SevenNet-0 (machine-learned potential) gives Zn2SrF6 (space group P-31m, trigonal) a VRH shear modulus G of 24.57 GPa, a Hill-averaged Young's modulus of 66.04 GPa, a C11 of 107.5 GPa, a C12 of 60.54 GPa, a C13 of 55.78 GPa and a C33 of 83.34 GPa.
PET-MAD-S 1.6 (machine-learned potential) gives VZrGe (space group I4/mmm, tetragonal) a mean atomic volume of 17.0 Å^3/atom.
PBEsol+DMFT gives a nanosheet of PdBr3 (space group C2/m, monoclinic) (1 ML) a largest persistent d-electron local moment in the paramagnet of 0.465 Bohr magnetons and a maximum short-time (τ = 0) d-shell moment of 1.050 Bohr magnetons.
r2SCAN gives a neutral silicon monovacancy (8-fold site) in Zn4AuCa2Si3 (space group P-4m2, tetragonal) (30 atoms/cell) a density of states within about 0.4 eV of the Fermi energy of 0.301 states/eV per atom.